zincblende aluminum phosphide (F4̄3m), interstitial Si, net charge +2 e
functional: PBEsol
remark: its small supercell probably lowers the symmetry
shortest Si–Al distance around Si (×4): 2.59 Å
Si–Al stretching force constant for the 4 nearest Al neighbors: 4.5 eV/Å²
shortest Si–P distance around Si (×6): 2.70 Å
Si–P stretching force constant for the 6 nearest P neighbors: 0.4 eV/Å²